Calculated properties

Calculations on the reaction AsH2* → AsH* + H* (decomposition of an adsorbed fragment; the group's H moves to a surface Ge atom that is three or more bonds from its site, and its As atom bonds to a surface Ge atom that is two bonds from its site) at the two atoms of one dimer (Ge-AsH2 and Ge-H) on otherwise bare Si(001)-2×1 with a single-atomic-layer Ge termination (2.36 nm² surface cell) with HSE06-D3(BJ)//r2SCAN+rVV10 (remark: not checked against measurements) yield a reaction energy to the product at the most stable site found of -0.31 eV.